DFT results

When the Y–Y complex ($\mathrm{Y_{Zr}}$–$\mathrm{Y_{Zr}}$) in hafnium zirconium oxide (HfZrO$_4$) (Pc, monoclinic) (polar orthorhombic phase, Hf and Zr in alternate (001) planes, charge -1, spin 1/2, about C1 symmetry, nucleus: Hf with 7 O at 2.09 to 2.25 Å, 2.1 Å from the atom with the most spin) is calculated with PBEsol on HSE06 geometries (remark: this charge is never the stable one), the integrated spin magnetization in the atom's Voronoi volume is -0.009 electrons.
We ran HSE06 on Pt on Si's site in 4H-SiC (P63mc) (4H polytype, charge -1, spin 3/2, on the hexagonal site of Si, about C3v symmetry, nucleus: Si with 4 C at 1.84 to 1.90 Å, 3.09 Å from the atom with the most spin, mean of 6 alike) and found that its integrated spin magnetization in the atom's Voronoi volume is 0.031 electrons and its integrated d spin density inside the atomic PAW sphere is 0.011 electrons.
When vanadium on the Hf site in monoclinic HfO$_2$ (P2$_1$/c, monoclinic) (charge -2, spin 3/2, about C1 symmetry, nucleus: V with 6 O at 2.04 to 2.29 Å, part of the defect and with the most spin) is calculated with DD-PBE0 on HSE06 geometries, the integrated spin magnetization in the atom's Voronoi volume is 2.686 electrons.
When the Ga–Zr complex ($\mathrm{Ga_{Si}}$–$\mathrm{Zr_{Si}}$) in alpha-quartz O$_2$Si (charge 0, spin 1/2, about C1 symmetry, nucleus: Si with 4 O at 1.60 to 1.62 Å, 4.18 Å from the atom with the most spin) is calculated with PBEsol on HSE06 geometries (remark: HSE06, which gave the structure, may spread the hole too far), the integrated spin magnetization in the atom's Voronoi volume is 0.000 electrons.